Ga7AlAs2Sb6 (Pm), ε_biax = +2.4% in the (001) plane
functional: DFT-LDA
E_strained − E_unstrained: 8.059 meV atom⁻¹
average in-plane normal stress (+ tensile, − compressive): 2.025 GPa

δ-Al3Ni2 (P-3m1), +0.75% shear strain between [1-100] and [0001]
functional: EAM (force field)
E_strained − E_unstrained: 0.055 meV atom⁻¹
shear stress τ: 0.147 GPa

beta-Ta2N, ε_biax = +0.75% in the (0001) plane
functional: PET-OMat-S (machine-learned potential)
E_strained − E_unstrained: 1.884 meV atom⁻¹
average in-plane normal stress (+ tensile, − compressive): 2.936 GPa

SnO2 (Fd-3m), uniaxially strained by -2.4% along [110]
functional: DFT (PBEsol)
E_strained − E_unstrained: 4.098 meV atom⁻¹
longitudinal stress in uniaxial tension (+) or compression (−): -3.552 GPa

MgLa2NiIn (P4/mmm), +4.5% [110]/[001] shear strain
functional: PET-OMat-S (machine-learned potential)
E_strained − E_unstrained: 3.049 meV atom⁻¹
shear stress τ: 0.761 GPa

TaTiCo6 (Pmm2), ε_biax = +2% in the (001) plane
functional: PET-OMat-S (machine-learned potential)
E_strained − E_unstrained: 9.016 meV atom⁻¹
average in-plane normal stress (+ tensile, − compressive): 5.872 GPa

delta-AuSn, ε_biax = -1% in the (0001) plane
functional: CHGNet 0.3.0 (machine-learned potential)
E_strained − E_unstrained: 0.419 meV atom⁻¹
average in-plane normal stress (+ tensile, − compressive): -0.317 GPa

CaRuO4 (I4_1/amd), (001)-plane biaxial strain: -3%, cell clamped out of plane
functional: r2SCAN meta-GGA
remark: doubtful
E_strained − E_unstrained: 17.51 meV atom⁻¹